Simulation summary

YScInN3 (P3m1) was studied in DFT (PBEsol), where its elastic Debye temperature equals 579.1 K.

SiGe (Pmma) was studied in GFN1-xTB (tight binding), where its elastic Debye temperature equals 383.1 K.